HSE06 predicts that a Li_{Mg}-B_{Mg} pair in MgO (magnesium oxide) [No. 225] (charge +1, spin 1/2, about Cs symmetry, nucleus: Mg with 6 O at 2.00 to 2.20 Å, 2.2 Å from the atom with the most spin) (remark: HSE06, which gave the structure, may spread the hole too far; the isotropic part lacks core polarization) has a ²⁵Mg principal hyperfine coupling constant of smallest magnitude of 4.66 MHz, a ²⁵Mg HFC principal component A_ii (middle in magnitude) of 7.13 MHz and a ²⁵Mg HFC principal component A_ii (largest in magnitude) of 7.13 MHz.